Computed values

Formula & Symmetry & Theory & Remark & Result & experiment \\
\hline
CuAg$_4$Ga$_7$ & P$\bar{3}$m1 & r2SCAN & - & ρλ along the worst axis 15.5 ×10⁻¹⁶ Ω m² & - \\
AgPH$_2$Se$_2$ & C2/m & r2SCAN+rVV10 & - & Se 4p-band center vs. VBM (occupied states) -2.75 eV & - \\
VCoPt$_6$ & P4/mmm & r2SCAN & metallic, and in good metals electrons carry most of the heat & B/G ratio 2.32; v$_l$ 4.66 km s⁻¹; shear-wave speed c$_s$ 2.44 km s⁻¹; average elastic wave velocity v$_m$ 2.73 km s⁻¹; Debye temperature (Θ$_D$) 332 K; minimum lattice contribution to the thermal conductivity 0.89 W/(m·K) & - \\
NASICON-type TlTi$_2$(PO$_4$)$_3$ & - & r2SCAN & - & effective hole mass parallel to the ab plane 2.5 mₑ; c-axis hole effective mass 2.2 mₑ & - \\
MgNbRuIr & F$\bar{4}$3m & r2SCAN & - & DOS at E$_F$ with SOC 0.002 per eV per atom; cohesion energy calculated with SO coupling 5.67 eV/atom & - \\
K$_3$NiF$_6$ & I4/m & r2SCAN+U & - & magnetic moment per atom 0.00 μB/atom & - \\
La$_4$Si$_2$O$_7$Se$_3$ & I4$_1$/amd & r2SCAN & - & ΔE$_{hull}$ 0.0 meV/atom; E$_{coh}$ 6.44 eV/atom; mass density 5.71 g cm⁻³ & density = 5.753 g/cm³ (tetragonal, calculated from X-ray cell) \\
LiLa$_4$CoO$_8$ & Cmmm & r2SCAN+U shifted to the HSE06 gap & - & refractive index n$_a$ at 589 nm 2.22; n$_b$(589 nm) 2.18; refractive index along the c axis at 589 nm 2.22 & - \\